When the Ag-decorated (11-23)[1-100] symmetric tilt grain boundary in hcp Ru (1.21 solute atoms per nm²) is calculated with RPBE (remark: the same calculation in r2SCAN missed its lab check), the ΔE_seg of the lowest-energy segregation site vs. the most stable bulk Ru site (negative = favourable) is -1.19 eV.
When C diffusion along the coincidence interface of Ru(0001) with two sheets of graphene (matched at 13:16 surface cells, rotated by 13.9°, graphene strained by -1% and -1%) is calculated with RPBE+D4 (remark: the same calculation in r2SCAN missed its lab check; an idealized interface; its electronic state is unsure; its dispersion energy is unsure), the segregation energy referenced to the solute's lowest-energy site in bulk Ru (negative values favor segregation) is -0.41 eV.
When W diffusion along the coincidence interface of Ru(0001) with N-terminated wurtzite AlN(000-1) (matched at 4:3 surface cells, rotated by 30°, AlN strained by 0.5% and 0.5%) is calculated with PBEsol (remark: the same calculation in r2SCAN missed its lab check; an idealized interface), the segregation energy referenced to the solute's lowest-energy site in bulk Ru (negative values favor segregation) is -0.58 eV.
We ran r²SCAN on Al diffusion along the coincidence interface of Ru(0001) with Ta-terminated WC-type TaN(0001) (matched at 16:13 surface cells, rotated by 13.9°, TaN strained by 2.2% and 2.2%) (remark: this method missed its lab check; an idealized interface) and found that its segregation energy referenced to the solute's lowest-energy site in bulk Ru (negative values favor segregation) is -0.33 eV.
When tin interfacial diffusion at the coincidence-lattice interface of Ru(0001) against Ti-terminated TiN(111) (matched at 16:13 surface cells, rotated by 13.9°, TiN strained by 0.3% and 0.3%) is calculated with RPBE (remark: the same calculation in r2SCAN missed its lab check; an idealized interface), the segregation energy referenced to the solute's lowest-energy site in bulk Ru (negative values favor segregation) is -0.74 eV.